We ran r2SCAN+rVV10 on Cs4ZnO3 in P21/c and found that its density-of-states mass of conduction electrons is 0.40 m0, its effective density of states in the conduction band at 300 K is 6.3e+18 per cm³, its E_CB2 − E_CB1 is 0.34 eV, its effective hole mass is 17 m0, its hole density-of-states effective mass is 15 m0 and its valence band effective density of states Nv at 300 K is 1.4e+21 per cm³.
We ran r2SCAN+rVV10 on GdPuCl6 in C2 and found that its enthalpy of formation is -2.52 eV per atom.
We ran r2SCAN on Sc2NiPt2Cu in Ibam and found that its average net Bader charge per Sc atom is 1.67 e, its average net Bader charge per Ni atom is -0.07 e, its average net Bader charge per Pt atom is -1.65 e and its average net Bader charge per Cu atom is 0.03 e.
We ran r2SCAN on Sr2BiZrO6 in P21/c and found that its volume-specific absorption cross-section σ_abs/V of a small sphere in H₂O (400–700 nm) is 9.4 μm²/μm³ and its volume-specific absorption cross-section σ_abs/V of a small sphere in H₂O (700–1350 nm) is 1.8 μm²/μm³.
When Fe2Cl3F in C2/m is calculated with HSE06, the calculated band gap is 3.66 eV.
We ran r2SCAN on Pr3Co11B4 in P6/mmm and found that its μ_B (excl. 4f moments) is -0.03 Bohr magnetons.
We ran HSE06 on LiRhP4O12 in C2/c and found that its calculated Eg^dir is 3.81 eV and its calculated Eg (with SOC) is 3.76 eV.
When Sn3Te2I2 in C2/m is calculated with r2SCAN+rVV10, the density-of-states mass of conduction electrons is 0.55 m0, the effective density of states in the conduction band at 300 K is 1e+19 per cm³, the E_CB2 − E_CB1 is 0.12 eV, the effective hole mass is 0.18 m0, the hole density-of-states effective mass is 0.55 m0 and the valence band effective density of states Nv at 300 K is 1e+19 per cm³.
When Ca3Rh2P3 in Cmcm is calculated with r2SCAN, the avg. Bader vol. (Ca) is 13.6 Å3, the avg. Bader vol. (Rh) is 20.2 Å3 and the avg. Bader vol. (P) is 24.1 Å3.
We ran r2SCAN on Mg3Cu8Sn in R3m and found that its cell volume per atom is 14.2 Å³/atom.
We ran r2SCAN on beta-potassium carbonate (remark: elastically unstable) and found that its theoretical density is 2.47 g/cm3. Experimentally, K2CO3 (P21/c) has a density of 2.43 g/cm³ (298 K).
We ran r2SCAN+U on LaNiO3 in Pm-3m and found that its avg. Bader vol. (La) is 17.1 Å3, its avg. Bader vol. (Ni) is 6.8 Å3 and its avg. Bader vol. (O) is 10.7 Å3.